Simulation summary

1. Cs2NaIrCl6 (Fm-3m), +1.6% uniaxial strain along [110], other dimensions held: r²SCAN total energy per atom referenced to zero strain 0.901 meV/atom, uniaxial stress (+ tensile, − compressive) 0.635 GPa